LDA run on Mn-Fe-Co compound Mn2FeCo, (11-20) thin film, approximately 7 Å thick, with Cr on the outermost Mn sites (remark: doubtful) finished: work function = 4.1 eV
PBEsol+SOC run on Fe-Ir-Ga compound FeIrGa (P-62m), (10-10) slab, 4.1 Å thick layer finished: net magnetic moment = 1.0 μB/atom
PBEsol run on PuOs2Si2 (plutonium osmium silicide) (I4/mmm), (1 0 0) slab, 4.1 Å thick layer finished: work function = 4.4 eV
PBEsol run on Hf-Mn-In compound HfMn4In (F-43m), V_In⁰ defect, cell size N_atoms = 24 (remark: doubtful) finished: net spin moment of the cell = 0.512 μB
rev-vdW-DF2 run on Nb6CN2(10-10) (P-31m), 9.2 Å thick layer (remark: doubtful: it includes the strain energy of another functional's geometry) finished: surface energy = 3.0 J/m2
r2SCAN run on V3Se4 (vanadium selenide) (P63/m), (0001) slab, 8.3 Å thick layer finished: electron affinity = 4.7 eV
PBEsol run on SrCaMg2Zn2Ge4 (C222) finished: density of states within about 0.4 eV of the Fermi level = 0.339 states/eV per atom, energy of mixing from SrMgZnGe2 and CaMgZnGe2 in the I-4m2 structure = 2.981 meV/atom
r2SCAN run on Zn3GaAlN4 (Cc), neutral N vacancy (site 1 of 4), 36-atom cell, from the pure elements finished: formation energy = 2.7 eV
r2SCAN run on LaNiO3 (R-3c), Te substituting for Ni, 7.14% Te finished: density of states within about 0.4 eV of the Fermi level = 0.105 states/eV per atom, spin polarisation near the Fermi level = 97.32 %, net spin moment of the cell = 16 μB, largest spin moment on one atom = 1.318 μB
PET-OMat-S+D3(BJ) (machine-learned potential) run on CaThBr6 (calcium thorium bromide) (Pmma), isolated sheet, thickness of 2 layers (remark: doubtful: a label or description may not fit the structure that was computed) finished: cleavage energy = 0.2 J/m2
HSE06 run on wurtzite-stannite Ag2ZnGeS4(0 1 0), 13.9 Å thick layer finished: electron affinity = 3.8 eV
PBEsol run on Ta-Pt-Ga compound TaPt6Ga (P4/mmm), V_Ta⁰ defect, cell size N_atoms = 32 finished: density of states within about 0.4 eV of the Fermi level = 0.517 states/eV per atom
r²SCAN+rVV10 run on Hf2PtNiSi2 (hafnium platinum nickel silicide) (R3m), (11-20) slab, 10.4 Å thick layer finished: electron affinity = 4.1 eV
HSE06 run on Ca3PbCu4As4F4 (I4mm) finished: density of states within about 0.4 eV of the Fermi level = 0.310 states/eV per atom
PBEsol run on Sc-Ag-Al compound Sc5Ag4Al (P4/mmm), (1 1 0) slab, 7.2 Å thick layer finished: density of states within about 0.2 eV of the Fermi level = 1.140 states/eV per atom
r²SCAN+D3(BJ)-ATM+SOC run on Ir-In compound IrIn2 (Fm-3m) finished: volume = 21 Å³/atom
r2SCAN run on Hf8CN4 (R-3m), S_N defect (site 2 of 2), substitution level 1/8 finished: substitution energy = 2.1 eV
r²SCAN+rVV10 run on CaTi2O4 (calcium titanium oxide) (Cmcm) finished: density of states within about 0.4 eV of the Fermi level = 0.414 states/eV per atom
r2SCAN run on Mg3ZnSi4N8 (P1) finished: lattice constant a = 4.995 Å, lattice constant b = 5.260 Å, lattice constant c = 6.397 Å
r²SCAN+SOC run on Mg-Ir-Zn compound MgIrZn (I4mm), (1 1 0) slab, 4.4 Å thick layer finished: work function = 4.1 eV
PBEsol run on Hf2ZrRhAu2Al3 (Amm2), H_i⁰ defect, cell size N_atoms = 36 finished: density of states within about 0.4 eV of the Fermi level = 0.504 states/eV per atom
PBEsol run on Cs2NiP2S6 (P21/c) (remark: doubtful) finished: calculated widest gap near the Fermi level = 0.927 eV
rev-vdW-DF2 run on Hf6In2N (P-3m1), (0001) surface, 10.2 Å film finished: density of states within about 0.2 eV of the Fermi level = 1.231 states/eV per atom
HISS run on Y-Ru-Cu compound Y8RuCu2 (C2/m), (1 1 0) slab, 9.6 Å thick layer finished: density of states within about 0.2 eV of the Fermi level = 0.837 states/eV per atom